DFT results

| compound | system | theory | remark | effective correlation energy U (charge +1) [eV] |
|---|---|---|---|---|
| Si-site vacancy in the interface region of SiO₂ on a 4H-SiC(112̄0) substrate | 0.7 Å into 4H-SiC from interface 1, site bonded to 3 C + 1 O | HSE | one site in one model; the defect moves or rebonds away from this site; includes a wider rearrangement of the stack; this method missed its lab check | 1.65 |